{"compound": "LaYAgCu", "space_group": "F-43m", "method": "WC", "density of states within about 0.2 eV of the Fermi level [states/eV per atom]": 0.849, "mean Fermi velocity [10⁵ m/s]": 3.596}
{"compound": "La5Ir2Zn5", "system": "thin (100)-oriented layer, about 12 Å thick (on the ordered crystal's own axes), with Sc for the outermost La", "method": "GGA-PBEsol", "density of states within about 0.2 eV of the Fermi level [states/eV per atom]": 0.871}
{"compound": "KZrTe2(11-20)", "space_group": "R3m", "system": "6.1 Å film", "method": "GGA-PBEsol", "density of states within about 0.2 eV of the Fermi level [states/eV per atom]": 0.481}
{"compound": "Hf3Si", "space_group": "I4/mmm", "system": "(100) surface, 6.2 Å film", "method": "DFT-LDA", "density of states within about 0.2 eV of the Fermi level [states/eV per atom]": 1.205}
{"compound": "VTe4", "space_group": "P4/nbm", "system": "sheet, 2 layers", "method": "TM", "density of states within about 0.2 eV of the Fermi level [states/eV per atom]": 0.163, "spin polarisation near the Fermi level [%]": 26.41, "largest spin moment on one atom [μB]": 1.405}
{"compound": "NbW", "system": "thin (010)-oriented layer, about 11 Å thick ({100} on the underlying cubic axes), with Ta for the outermost W", "method": "r²SCAN", "density of states within about 0.2 eV of the Fermi level [states/eV per atom]": 1.040}
{"compound": "NbNi4Al5(101)", "space_group": "P4/mmm", "system": "8.4 Å film", "method": "HSE", "density of states within about 0.2 eV of the Fermi level [states/eV per atom]": 0.369}
{"compound": "La2AgCu(110)", "space_group": "P4/mmm", "system": "10.5 Å film", "method": "GGA-PBEsol", "remark": "doubtful", "density of states within about 0.2 eV of the Fermi level [states/eV per atom]": 1.073}
{"compound": "Y5CS5(100)", "space_group": "C2/m", "system": "11.5 Å film", "method": "HISS", "density of states within about 0.2 eV of the Fermi level [states/eV per atom]": 0.182}
{"compound": "V8Cr(100)", "space_group": "I4/mmm", "system": "4.4 Å film", "method": "GGA-PBEsol", "density of states within about 0.2 eV of the Fermi level [states/eV per atom]": 0.969}
{"compound": "Ba2MgAu", "system": "thin (110)-oriented layer, about 8 Å thick (on the ordered crystal's own axes)", "method": "r²SCAN", "density of states within about 0.2 eV of the Fermi level [states/eV per atom]": 1.051}
{"compound": "Mg3Pd3Ga2(001)", "space_group": "Cmcm", "system": "13.1 Å film", "method": "HSE12s", "density of states within about 0.2 eV of the Fermi level [states/eV per atom]": 0.293}
{"compound": "Ti4MnSe8", "space_group": "F-43m", "system": "(001) surface, 5.2 Å film", "method": "GGA-PBEsol", "density of states within about 0.2 eV of the Fermi level [states/eV per atom]": 0.791, "spin polarisation near the Fermi level [%]": 64.68, "largest spin moment on one atom [μB]": 4.098}
{"compound": "SnSi3C(010)", "space_group": "Imm2", "system": "5.6 Å film", "method": "r²SCAN", "density of states within about 0.2 eV of the Fermi level [states/eV per atom]": 0.310}
{"compound": "PtIn5(100)", "space_group": "I4/mcm", "system": "3.5 Å film", "method": "HSE", "density of states within about 0.2 eV of the Fermi level [states/eV per atom]": 0.491}
{"compound": "Sc2ZnN", "space_group": "Cmcm", "method": "HSE12s", "density of states within about 0.2 eV of the Fermi level [states/eV per atom]": 0.367}
{"compound": "ScHfP2(10-10)", "space_group": "R-3m", "system": "6.4 Å film", "method": "MS0", "density of states within about 0.2 eV of the Fermi level [states/eV per atom]": 0.640}
{"compound": "Sc2ZrO", "space_group": "P63/mmc", "method": "DFT-LDA", "density of states within about 0.2 eV of the Fermi level [states/eV per atom]": 0.810}
{"compound": "W2Mo5", "space_group": "I4/mmm", "method": "HSE", "remark": "doubtful", "density of states within about 0.2 eV of the Fermi level [states/eV per atom]": 0.413}
{"compound": "CaNbRh2", "system": "(110) film, about 9 Å thick (on the ordered crystal's own axes), with Li for the outermost Ca", "method": "DFT-LDA", "density of states within about 0.2 eV of the Fermi level [states/eV per atom]": 0.977}
{"compound": "W5Ag3", "space_group": "Immm", "system": "(100) surface, 6.7 Å film", "method": "GGA-PBEsol", "remark": "doubtful: the cells may differ in a second way, such as a distortion that only some of them made, so their differences needn't come from the stated change", "density of states within about 0.2 eV of the Fermi level [states/eV per atom]": 0.765}
{"compound": "WPd3", "space_group": "I4/mmm", "method": "HSE", "density of states within about 0.2 eV of the Fermi level [states/eV per atom]": 0.488, "mean Fermi velocity [10⁵ m/s]": 5.416}
{"compound": "YZrBi(100)", "space_group": "P4/nmm", "system": "4.3 Å film", "method": "GGA-PBEsol", "density of states within about 0.2 eV of the Fermi level [states/eV per atom]": 1.506}
{"compound": "ZrTa2WC4", "space_group": "R3m", "system": "(11-20) surface, 7.9 Å film", "method": "GGA-PBEsol", "density of states within about 0.2 eV of the Fermi level [states/eV per atom]": 0.465}
{"compound": "Rh2AgGa2(100)", "space_group": "P4/mbm", "system": "7.1 Å film", "method": "optPBE-vdW", "density of states within about 0.2 eV of the Fermi level [states/eV per atom]": 0.528}
{"compound": "WPt5Zn4(101)", "space_group": "P4/mmm", "system": "11.0 Å film", "method": "HSE", "density of states within about 0.2 eV of the Fermi level [states/eV per atom]": 0.323}
{"compound": "BaZnGa", "space_group": "P6_3/mmc", "method": "HSE", "density of states within about 0.2 eV of the Fermi level [states/eV per atom]": 0.698}
{"compound": "LaRhPdGa2(100)", "space_group": "P4/nmm", "system": "6.5 Å film", "method": "GGA-PBEsol", "density of states within about 0.2 eV of the Fermi level [states/eV per atom]": 0.744}
{"compound": "YPd2Sn2(100)", "space_group": "P4/nmm", "system": "6.6 Å film", "method": "HSE", "density of states within about 0.2 eV of the Fermi level [states/eV per atom]": 0.484}
{"compound": "CaMg2Cu4(100)", "space_group": "I4/mmm", "system": "9.9 Å film", "method": "r²SCAN", "remark": "doubtful", "density of states within about 0.2 eV of the Fermi level [states/eV per atom]": 0.427}
{"compound": "BaAu2InSn", "system": "thin (100)-oriented layer, about 9 Å thick", "method": "DFT-LDA", "remark": "doubtful", "density of states within about 0.2 eV of the Fermi level [states/eV per atom]": 0.463}
{"compound": "AgCu6(11-20)", "space_group": "R-3", "system": "6.8 Å film", "method": "GGA-PBEsol", "density of states within about 0.2 eV of the Fermi level [states/eV per atom]": 0.349}